Simulation summary

r²SCAN on HSE06 geometries predicts that an As substitutional on N paired with a Li substitutional on Ga in wurtzite GaN [P6_3mc] (charge +1, spin 1/2, about C1 symmetry, nucleus: Ga with 4 N at 1.91 to 2.26 Å and 1 Li at 2.51 Å, 4.02 Å from the atom with the most spin) (remark: a lower, rearranged state exists) has a CQ(⁶⁹Ga) of 53.5 MHz and a spin-up minus spin-down electron count in the atom's Voronoi cell of 0.006 electrons.